Computed values

SevenNet-0 (machine-learned potential) run on TiMoN2 (titanium molybdenum nitride) [P-3m1], (10-10)-oriented surface, 9.8 Å thin film finished: surface energy = 1.11 J/m2
r2SCAN+rVV10 run on Mg7Li [P-6m2], Ag substituting for Mg (site 2 of 3), 1 in 21 (remark: doubtful: it includes the strain energy of another functional's geometry) finished: substitution energy = -0.24 eV
GGA-PBE run on L10 NiPd finished: density of states within about 0.4 eV of the Fermi level = 1.518 states/eV per atom, spin polarisation near the Fermi level = -65.55 %, largest spin moment on one atom = 0.816 μB
PBE+D3(BJ) run on HfSTe [P3m1], 2D form, 2-layer-thick film finished: cleavage energy = 0.45 J/m2
r²SCAN run on GeS2Se4Sn2, point defect As_Se (site 1 of 4) in a sheet, 25% As doping (remark: doubtful) finished: net spin moment of the cell = 0.000 μB, largest spin moment on one atom = 0.000 μB
HSE run on CoCO3 [R-3c] (remark: doubtful) finished: calculated widest gap near the Fermi level = 4.441 eV
r²SCAN run on bcc indium metal, (001)-oriented surface, 5.7 Å thin film finished: density of states within about 0.2 eV of the Fermi level = 0.566 states/eV per atom
GGA-PBEsol run on GeNiPdSi [Pmm2] finished: lowest optical phonon at the zone centre (negative if imaginary) = 107.4 cm⁻¹
DFT-LDA run on Ag3Li2Cd intermetallic [P-3m1] finished: calculated band gap = 0.00 eV
GGA-PBE run on ordered Nb0.5Ta0.5Si [Amm2], (010)-oriented surface, 4.9 Å thin film finished: work function = 4.04 eV
GGA-PBE run on ordered KTa0.5Nb0.5O3 [P4/mmm], neutral point defect Vac_K, 30 atoms per supercell, pure elements as reference (remark: doubtful: it includes the strain energy of another functional's geometry) finished: formation energy = 4.05 eV
r2SCAN+D4 run on indium gallium zinc oxide [Imma], neutral point defect Zn_In, 28 atoms per supercell, pure elements as reference finished: formation energy = 2.13 eV